DFT results

Crystal & Symmetry & Functional & Result \\
\hline
Mg2CuGa3 & Pmm2 & DFT (r2SCAN) & average partial charge on magnesium by Bader partitioning 1.60 e; average partial charge on copper by Bader partitioning -0.86 e; average partial charge on gallium by Bader partitioning -0.78 e \\
Ba2InGa4Al3 & P-4m2 & DFT (r2SCAN) & average partial charge on barium by Bader partitioning 1.19 e; average partial charge on indium by Bader partitioning -0.13 e; average partial charge on gallium by Bader partitioning -1.08 e; average partial charge on aluminum by Bader partitioning 0.69 e \\
triclinic C10H14Cl2N2O2Pd & P-1 & r2SCAN+rVV10 & average partial charge on nitrogen by Bader partitioning -0.62 e; average partial charge on hydrogen by Bader partitioning 0.08 e; average partial charge on palladium by Bader partitioning 0.78 e; average partial charge on carbon by Bader partitioning 0.20 e; average partial charge on oxygen by Bader partitioning -0.76 e; average partial charge on chlorine by Bader partitioning -0.55 e \\
triclinic C17H17N3O2 & P-1 & r2SCAN+rVV10 & average partial charge on carbon by Bader partitioning 0.13 e; average partial charge on hydrogen by Bader partitioning 0.06 e; average partial charge on oxygen by Bader partitioning -0.50 e; average partial charge on nitrogen by Bader partitioning -0.73 e \\
monoclinic Rb3Tm2BiS6 & C2/m & r2SCAN+rVV10 & average partial charge on rubidium by Bader partitioning 0.80 e; average partial charge on thulium by Bader partitioning 1.99 e; average partial charge on bismuth by Bader partitioning 1.39 e; average partial charge on sulfur by Bader partitioning -1.29 e \\
CaCu2Al3 & P6/mmm & DFT (r2SCAN) & average partial charge on calcium by Bader partitioning 1.36 e; average partial charge on copper by Bader partitioning -1.61 e; average partial charge on aluminum by Bader partitioning 0.62 e \\
orthorhombic RaCO3 & Pnma & DFT (r2SCAN) & average partial charge on radium by Bader partitioning 1.72 e; average partial charge on carbon by Bader partitioning 2.32 e; average partial charge on oxygen by Bader partitioning -1.35 e \\
monoclinic Hf2Ti4Ge3N3 & C2/c & DFT (r2SCAN) & average partial charge on hafnium by Bader partitioning 1.72 e; average partial charge on titanium by Bader partitioning 1.46 e; average partial charge on germanium by Bader partitioning -1.15 e; average partial charge on nitrogen by Bader partitioning -1.94 e \\
tetragonal Sr2AuGa4Ge3 & P-4m2 & DFT (r2SCAN) & average partial charge on strontium by Bader partitioning 1.42 e; average partial charge on gold by Bader partitioning -1.10 e; average partial charge on gallium by Bader partitioning 0.07 e; average partial charge on germanium by Bader partitioning -0.68 e \\
trigonal Zr3TiSb2P2 & P3m1 & DFT (r2SCAN) & average partial charge on zirconium by Bader partitioning 1.58 e; average partial charge on titanium by Bader partitioning 1.41 e; average partial charge on antimony by Bader partitioning -1.21 e; average partial charge on phosphorus by Bader partitioning -1.86 e \\
rhombohedral SrTi4(PO4)6 & R-3 & DFT (r2SCAN) & average partial charge on strontium by Bader partitioning 1.72 e; average partial charge on titanium by Bader partitioning 2.47 e; average partial charge on phosphorus by Bader partitioning 3.91 e; average partial charge on oxygen by Bader partitioning -1.46 e \\
orthorhombic Sr3Ag3Al8 & Immm & DFT (r2SCAN) & average partial charge on strontium by Bader partitioning 1.30 e; average partial charge on silver by Bader partitioning -1.09 e; average partial charge on aluminum by Bader partitioning -0.08 e \\
CaMg2NpO6 & R3 & r2SCAN+U & average partial charge on calcium by Bader partitioning 1.60 e; average partial charge on magnesium by Bader partitioning 1.76 e; average partial charge on neptunium by Bader partitioning 2.80 e; average partial charge on oxygen by Bader partitioning -1.32 e \\
rhombohedral Hf2Co3Ir & R-3m & DFT (r2SCAN) & average partial charge on hafnium by Bader partitioning 1.55 e; average partial charge on cobalt by Bader partitioning -0.41 e; average partial charge on iridium by Bader partitioning -1.87 e \\
orthorhombic KFeUS3 & Cmcm & DFT (r2SCAN) & average partial charge on potassium by Bader partitioning 0.84 e; average partial charge on iron by Bader partitioning 0.78 e; average partial charge on uranium by Bader partitioning 1.96 e; average partial charge on sulfur by Bader partitioning -1.19 e \\
monoclinic KSO2Cl & P21 & DFT (r2SCAN) & average partial charge on potassium by Bader partitioning 0.89 e; average partial charge on sulfur by Bader partitioning 2.37 e; average partial charge on chlorine by Bader partitioning -0.61 e; average partial charge on oxygen by Bader partitioning -1.33 e \\